Calculated properties

* TaRhPt4 [C2/m]: r2SCAN meta-GGA bulk resistivity times mean free path along the axis where the product is largest 12.2 ×10⁻¹⁶ Ω m²
* Ca3In2Br8 [C2/m]: r2SCAN+rVV10 volume per atom 35.9 Å³ per atom